Simulation summary

amorphous InGaZnO4 with 6.9 OH per nm², surface Zn atom (bonded to 4 O; 1.8 Å below the surface's top heavy atom; one of 2 alike) by PBEsol ΔSCF on r²SCAN+rVV10 geometries (remark: its lab check passed, but had no case like this; one small patch, and a learned potential made the glass; the surface is metastable, as it has a lower form; its calibration, in a metal, may not carry over) => Zn 2p3/2 photoelectron peak position on a vacuum-referenced binding-energy scale calibrated with one experimental line 1026.13 eV
bare wurtzite ZnO(10-10), surface Zn atom (bonded to 3 O, and to Cl of the adsorbate; 0.1 Å above the adsorbate-free surface's top heavy atom; one of 4 alike) beside the adsorbed product of the step HfCl3* → HfCl2* + Cl* (earlier: HfCl4 dissociates at its bond to Cl), coverage 0.75 per nm² by HSE06 ΔSCF on r²SCAN+rVV10 geometries (remark: its lab check passed, but had no case like this; its calibration, in a metal, may not carry over; the product may have lower forms) => Zn 2p3/2 XPS binding energy referred to the vacuum level of the surface before adsorption and calibrated to a single measured peak 1026.84 eV